First-principles data

- ZrVSn (P4/nmm), on the lattice of ZrTiSn: HISS calculated band gap Eg 0.00 eV
- trigonal TaW₄Mo (P3̄m1): MACE-MPA-0 (machine-learned potential) average volume per atom 16.3 A^3/atom
- Al5N2P3 (R3m): r2SCAN meta-GGA lowest zone-center optical phonon frequency (negative if imaginary) 79.44 cm-1
- WMo2Cr (P4mm): HSE06 hybrid DFT calculated band gap Eg 0.00 eV